Simulation summary

Task: estimate the r²SCAN ΔSCF result for a magnesium–oxygen defect pair (Mg_Zn–Oᵢ) in GaInO₄Zn (P2/m, #10) (Ga and Zn ordered in rows, charge -2, atom: Ga with 5 O at 1.87 to 1.99 Å, 1.9 Å from the defect) (remark: such values missed their lab check, which had only other elements).
Answer: Ga 2p BE shift vs. pristine crystal -1.01 eV, initial-state component of the gallium 2p XPS chemical shift, referenced to the defect-free host -0.97 eV and final-state contribution to the Ga 2p core-level shift relative to the perfect crystal -0.04 eV